We ran optB86b-vdW on PbCdSSe(11$\bar{2}$0) surface (space group R3m) (8.2 Å film) and found that its electron affinity χ is 3.78 eV. When a neutral cesium vacancy defect ($\mathrm{Vac_{Cs}}$) in Cs$_2$ClI (space group R$\bar{3}$m) (28-atom cell, from the pure elements) is calculated with LDA, the formation energy E$_f$ is 4.63 eV.